{"compound": "reaction of 1 mol of MoF5 gas with 5/3 mol of SiH3CH3 gas yielding 1 mol of solid Mo, 5/3 mol of SiF3CH3 gas and 5/2 mol of H2 gas", "method": "optB88-vdW//rev-vdW-DF2", "remark": "this method missed its lab check, putting depositions too far uphill", "electronic reaction energy [eV]": -6.08, "reaction free energy with each gas at 1 bar (200 °C) [eV]": -6.62, "reaction free energy with each gas at 1 bar (300 °C) [eV]": -6.72, "reaction free energy with each gas at 1 bar (400 °C) [eV]": -6.83}
{"compound": "reaction Rh(acac)(cod)(g) + 67/2 H2O2(g) → Rh(s) + 13 CO2(g) + 43 H2O(g)", "system": "acac: acetylacetonate, cod: 1,5-cyclooctadiene", "method": "rev-vdW-DF2", "remark": "this method missed its lab check, putting depositions too far uphill", "electronic reaction energy [eV]": -103.02, "reaction free energy with each gas at 1 bar (200 °C) [eV]": -117.97, "reaction free energy with each gas at 1 bar (300 °C) [eV]": -120.92, "reaction free energy with each gas at 1 bar (400 °C) [eV]": -123.78}
{"compound": "the reaction IrH(CO)4(g) + 2 O2(g) → Ir(s) + 4 CO2(g) + 1/2 H2(g)", "method": "RPBE//rev-vdW-DF2", "remark": "this method missed its lab check, putting depositions too far uphill", "electronic reaction energy [eV]": -9.64, "reaction free energy with each gas at 1 bar (200 °C) [eV]": -10.06, "reaction free energy with each gas at 1 bar (300 °C) [eV]": -10.16, "reaction free energy with each gas at 1 bar (400 °C) [eV]": -10.27}
{"compound": "reaction Co(acac)2(g) + 2 SiH3Cl(g) → CoSi2(s) + 3 C2H2(g) + 4 CO(g) + 6 H2(g) + 2 HCl(g)", "system": "acac: acetylacetonate", "method": "rev-vdW-DF2", "remark": "this method missed its lab check, putting depositions too far uphill", "electronic reaction energy [eV]": 12.85, "reaction free energy with each gas at 1 bar (200 °C) [eV]": 3.36, "reaction free energy with each gas at 1 bar (300 °C) [eV]": 1.69, "reaction free energy with each gas at 1 bar (400 °C) [eV]": 0.01}
{"compound": "the reaction 1/2 [RuCl2(CO)3]2(g) + 2 HI(g) → Ru(s) + 3 CO(g) + I2(g) + 2 HCl(g)", "method": "RPBE//rev-vdW-DF2", "remark": "this method missed its lab check, putting depositions too far uphill", "electronic reaction energy [eV]": 2.71, "reaction free energy with each gas at 1 bar (200 °C) [eV]": 0.15, "reaction free energy with each gas at 1 bar (300 °C) [eV]": -0.35, "reaction free energy with each gas at 1 bar (400 °C) [eV]": -0.84}
{"compound": "the reaction 4 Rh(s) + Si2H6(g) → 2 Rh2Si(s) + 3 H2(g)", "method": "r2SCAN+rVV10//rev-vdW-DF2", "remark": "not checked against measurements", "electronic reaction energy [eV]": -5.00, "reaction free energy with each gas at 1 bar (200 °C) [eV]": -6.02, "reaction free energy with each gas at 1 bar (300 °C) [eV]": -6.21, "reaction free energy with each gas at 1 bar (400 °C) [eV]": -6.40}
{"compound": "reaction 15/4 [AlH(CH3)2]2(g) + TiI4(g) → Al3Ti(s) + 4 Al(CH3)2I(g) + 1/2 AlH2(CH3)(g) + 13/2 CH4(g)", "method": "rev-vdW-DF2", "remark": "this method missed its lab check, putting depositions too far uphill", "electronic reaction energy [eV]": -2.88, "reaction free energy with each gas at 1 bar (200 °C) [eV]": -6.33, "reaction free energy with each gas at 1 bar (300 °C) [eV]": -7.10, "reaction free energy with each gas at 1 bar (400 °C) [eV]": -7.84}
{"compound": "reaction MoO2Cl2(g) + 5 SiH3CH3(g) → MoSi2(s) + SiCl2(g) + 2 SiO(g) + 15/2 H2(g) + 5 CH3(g)", "method": "r2SCAN+rVV10//rev-vdW-DF2", "remark": "this method missed its lab check, putting depositions too far uphill", "electronic reaction energy [eV]": 12.51, "reaction free energy with each gas at 1 bar (200 °C) [eV]": 5.83, "reaction free energy with each gas at 1 bar (300 °C) [eV]": 4.63, "reaction free energy with each gas at 1 bar (400 °C) [eV]": 3.42}
{"compound": "reaction Rh(acac)3(g) → Rh(s) + 27/4 C(s) + 3 CO2(g) + 21/4 CH4(g)", "system": "acac: acetylacetonate", "method": "optB88-vdW//rev-vdW-DF2", "remark": "this method missed its lab check, putting depositions too far uphill", "electronic reaction energy [eV]": -4.01, "reaction free energy with each gas at 1 bar (200 °C) [eV]": -9.11, "reaction free energy with each gas at 1 bar (300 °C) [eV]": -10.07, "reaction free energy with each gas at 1 bar (400 °C) [eV]": -11.00}
{"compound": "reaction 3 Rh(Me-amd)(CO)2(g) + 8 SiH3Cl(g) → Rh3Si4(s) + 3 CH3NCCH2(g) + 4 SiCl2(g) + 3 HCN(g) + 6 CO(g) + 33/2 H2(g)", "system": "Me-amd: N,N'-dimethylacetamidinate", "method": "RPBE//rev-vdW-DF2", "remark": "this method missed its lab check, putting depositions too far uphill", "electronic reaction energy [eV]": 12.88, "reaction free energy with each gas at 1 bar (200 °C) [eV]": -2.84, "reaction free energy with each gas at 1 bar (300 °C) [eV]": -5.63, "reaction free energy with each gas at 1 bar (400 °C) [eV]": -8.44}
{"compound": "reaction 2 NiCp(NO)(g) + SiCl4(g) + 8 H2(g) → Ni2Si(s) + 2 CpH(g) + 4 HCl(g) + 2 NH3(g) + 2 H2O(g)", "method": "optB88-vdW//rev-vdW-DF2", "remark": "this method missed its lab check, putting depositions too far uphill", "electronic reaction energy [eV]": -4.64, "reaction free energy with each gas at 1 bar (200 °C) [eV]": -3.68, "reaction free energy with each gas at 1 bar (300 °C) [eV]": -3.70, "reaction free energy with each gas at 1 bar (400 °C) [eV]": -3.70}
{"compound": "reaction Ru(acac)2(CO)2(g) + 3/2 SiH3Cl(g) → RuSi(s) + 4/5 CH2CCCCH2(g) + 1/2 SiHCl3(g) + 2 CH3CHO(g) + 4 CO(g) + 17/5 H2(g)", "system": "acac: acetylacetonate", "method": "r2SCAN+rVV10//rev-vdW-DF2", "remark": "this method missed its lab check, putting depositions too far uphill", "electronic reaction energy [eV]": 8.34, "reaction free energy with each gas at 1 bar (200 °C) [eV]": 1.59, "reaction free energy with each gas at 1 bar (300 °C) [eV]": 0.38, "reaction free energy with each gas at 1 bar (400 °C) [eV]": -0.84}
{"compound": "the reaction 1/2 [RhCl(CO)2]2(g) + 2 AlI3(g) → RhAl(s) + AlClI2(g) + 2 CO(g) + 2 I2(g)", "method": "optB88-vdW//rev-vdW-DF2", "remark": "this method missed its lab check, putting depositions too far uphill", "electronic reaction energy [eV]": 2.24, "reaction free energy with each gas at 1 bar (200 °C) [eV]": 0.58, "reaction free energy with each gas at 1 bar (300 °C) [eV]": 0.26, "reaction free energy with each gas at 1 bar (400 °C) [eV]": -0.05}
{"compound": "reaction 13/2 CoSi(s) + Co(CO)3(NO)(g) → 15/4 Co2Si(s) + 1/4 Si3N4(s) + 2 SiO2(s) + 3 C(s)", "method": "r2SCAN+rVV10//rev-vdW-DF2", "remark": "this method missed its lab check, putting depositions too far uphill", "electronic reaction energy [eV]": -13.62, "reaction free energy with each gas at 1 bar (200 °C) [eV]": -11.89, "reaction free energy with each gas at 1 bar (300 °C) [eV]": -11.56, "reaction free energy with each gas at 1 bar (400 °C) [eV]": -11.22}
{"compound": "the reaction Ni(iPr-dad)2(g) + 3 Al(N(CH3)2)3(g) → NiAl3(s) + 3 HN(CH3)2(g) + 6 CH3CCH(g) + 10 HCN(g) + 31/2 H2(g)", "system": "iPr-dad: 1,4-diisopropyl-1,4-diazabutadiene", "method": "RPBE//rev-vdW-DF2", "remark": "this method missed its lab check, putting depositions too far uphill", "electronic reaction energy [eV]": 27.94, "reaction free energy with each gas at 1 bar (200 °C) [eV]": 1.61, "reaction free energy with each gas at 1 bar (300 °C) [eV]": -2.91, "reaction free energy with each gas at 1 bar (400 °C) [eV]": -7.46}
{"compound": "reaction Al(CH3CH(CH2)CH3)3(g) + Co(Me-amd)2(g) → CoAl(s) + CH3CH(CH3)CH3(g) + 2 CH3C(CH2)CH3(g) + 1/4 CH3CCH(g) + 13/4 CH3CN(g) + 3/4 HCN(g) + 15/4 H2(g)", "system": "Me-amd: N,N'-dimethylacetamidinate", "method": "optB88-vdW//rev-vdW-DF2", "remark": "this method missed its lab check, putting depositions too far uphill", "electronic reaction energy [eV]": 3.51, "reaction free energy with each gas at 1 bar (200 °C) [eV]": -3.64, "reaction free energy with each gas at 1 bar (300 °C) [eV]": -4.89, "reaction free energy with each gas at 1 bar (400 °C) [eV]": -6.13}
{"compound": "reaction Ti(N(CH3)2)4(g) + 1/2 [Al(N(CH3)2)3]2(g) + 1/2 H2(g) → TiAl(s) + 4 HN(CH3)2(g) + 3 CH3NCH2(g)", "method": "optB88-vdW//rev-vdW-DF2", "remark": "this method missed its lab check, putting depositions too far uphill", "electronic reaction energy [eV]": 6.76, "reaction free energy with each gas at 1 bar (200 °C) [eV]": 2.71, "reaction free energy with each gas at 1 bar (300 °C) [eV]": 1.91, "reaction free energy with each gas at 1 bar (400 °C) [eV]": 1.12}
{"compound": "reaction TaBr5(g) + 7/3 [AlI3]2(g) + 7 H2(g) → Al3Ta(s) + 5/3 AlBr3(g) + 14 HI(g)", "method": "r2SCAN+rVV10//rev-vdW-DF2", "remark": "this method missed its lab check, putting depositions too far uphill", "electronic reaction energy [eV]": 13.36, "reaction free energy with each gas at 1 bar (200 °C) [eV]": 9.03, "reaction free energy with each gas at 1 bar (300 °C) [eV]": 8.23, "reaction free energy with each gas at 1 bar (400 °C) [eV]": 7.46}
{"compound": "reaction 8/3 MoSi2(s) + Mo(C6H6)2(g) → 11/3 MoC(s) + 16/3 SiC(s) + 3 CH4(g)", "method": "r2SCAN+rVV10//rev-vdW-DF2", "remark": "this method missed its lab check, putting depositions too far uphill", "electronic reaction energy [eV]": -6.41, "reaction free energy with each gas at 1 bar (200 °C) [eV]": -7.71, "reaction free energy with each gas at 1 bar (300 °C) [eV]": -7.90, "reaction free energy with each gas at 1 bar (400 °C) [eV]": -8.10}
{"compound": "reaction Ru(acac)2(CO)2(g) + 4 [AlH(CH3)2]2(g) → RuAl6(s) + 2 Al(acac)(CH3)2(g) + 2 CO(g) + 4 H2(g) + 12 CH3(g)", "system": "acac: acetylacetonate", "method": "rev-vdW-DF2", "remark": "this method missed its lab check, putting depositions too far uphill", "electronic reaction energy [eV]": 19.60, "reaction free energy with each gas at 1 bar (200 °C) [eV]": 8.53, "reaction free energy with each gas at 1 bar (300 °C) [eV]": 6.53, "reaction free energy with each gas at 1 bar (400 °C) [eV]": 4.53}
{"compound": "reaction Ta(CH3)3Cl2(g) + H2(g) → Ta(s) + 3 CH3(g) + 2 HCl(g)", "method": "rev-vdW-DF2", "remark": "this method missed its lab check, putting depositions too far uphill", "electronic reaction energy [eV]": 6.50, "reaction free energy with each gas at 1 bar (200 °C) [eV]": 4.21, "reaction free energy with each gas at 1 bar (300 °C) [eV]": 3.79, "reaction free energy with each gas at 1 bar (400 °C) [eV]": 3.38}
{"compound": "the reaction Pt(PF3)4(g) + SiH3CH3(g) → PtSi(s) + 4 PF3(g) + H2(g) + CH4(g)", "method": "optB88-vdW//rev-vdW-DF2", "remark": "this method missed its lab check, putting depositions too far uphill", "electronic reaction energy [eV]": 0.02, "reaction free energy with each gas at 1 bar (200 °C) [eV]": -2.95, "reaction free energy with each gas at 1 bar (300 °C) [eV]": -3.52, "reaction free energy with each gas at 1 bar (400 °C) [eV]": -4.08}
{"compound": "the reaction Ta(CH3)3Cl2(g) + 3/2 Si2H6(g) → TaSi2(s) + SiCl2(g) + 3 H2(g) + 3 CH4(g)", "method": "rev-vdW-DF2", "remark": "this method missed its lab check, putting depositions too far uphill", "electronic reaction energy [eV]": -3.04, "reaction free energy with each gas at 1 bar (200 °C) [eV]": -5.18, "reaction free energy with each gas at 1 bar (300 °C) [eV]": -5.63, "reaction free energy with each gas at 1 bar (400 °C) [eV]": -6.07}
{"compound": "reaction 33/5 Al3Sc(s) + ScCp3(g) → 99/20 Al4C3(s) + 1/20 Sc2C3(s) + 15/2 ScH2(s)", "method": "RPBE//rev-vdW-DF2", "remark": "this method missed its lab check, putting depositions too far uphill", "electronic reaction energy [eV]": -2.11, "reaction free energy with each gas at 1 bar (200 °C) [eV]": -1.65, "reaction free energy with each gas at 1 bar (300 °C) [eV]": -1.20, "reaction free energy with each gas at 1 bar (400 °C) [eV]": -0.75}
{"compound": "reaction 8 Mo(s) + Zn(C2H5)2(g) → 4 Mo2C(s) + Zn(s) + 5 H2(g)", "method": "RPBE//rev-vdW-DF2", "remark": "this method missed its lab check, putting depositions too far uphill", "electronic reaction energy [eV]": -0.22, "reaction free energy with each gas at 1 bar (200 °C) [eV]": -3.24, "reaction free energy with each gas at 1 bar (300 °C) [eV]": -3.64, "reaction free energy with each gas at 1 bar (400 °C) [eV]": -4.07}
{"compound": "reaction 5 TaN(s) + NH3(g) → Ta5N6(s) + 3/2 H2(g)", "method": "r2SCAN+rVV10//rev-vdW-DF2", "remark": "not checked against measurements", "electronic reaction energy [eV]": 0.12, "reaction free energy with each gas at 1 bar (200 °C) [eV]": -0.44, "reaction free energy with each gas at 1 bar (300 °C) [eV]": -0.49, "reaction free energy with each gas at 1 bar (400 °C) [eV]": -0.54}
{"compound": "reaction Sc(N(CH3)2)3(g) + 3 [Al(CH3)2Cl]2(g) + 3 H2(g) → Al3Sc(s) + 3 Al(CH3)Cl2(g) + 3 HCN(g) + 12 CH4(g)", "method": "RPBE//rev-vdW-DF2", "remark": "this method missed its lab check, putting depositions too far uphill", "electronic reaction energy [eV]": -1.04, "reaction free energy with each gas at 1 bar (200 °C) [eV]": -8.12, "reaction free energy with each gas at 1 bar (300 °C) [eV]": -9.55, "reaction free energy with each gas at 1 bar (400 °C) [eV]": -10.95}
{"compound": "the reaction Ir(EtCp)(cod)(g) + Al(CH3)3(g) → IrAl(s) + 18/7 cyclo[C(CCH2)CHCHCHCH](g) + 51/7 H2(g)", "system": "cod: 1,5-cyclooctadiene", "method": "optB88-vdW//rev-vdW-DF2", "remark": "this method missed its lab check, putting depositions too far uphill", "electronic reaction energy [eV]": 6.84, "reaction free energy with each gas at 1 bar (200 °C) [eV]": 0.34, "reaction free energy with each gas at 1 bar (300 °C) [eV]": -0.70, "reaction free energy with each gas at 1 bar (400 °C) [eV]": -1.75}